When a Ni3In2Bi2(110) slab in C2/m, no. 12 (7.9 Å thick film) is calculated with DFT (PBE), the surface energy is 0.79 J/m². We ran r2SCAN meta-GGA on a LaCoSi(100) slab in P4/nmm, no. 129 (4.0 Å thick film) and found that its surface energy is 1.27 J/m².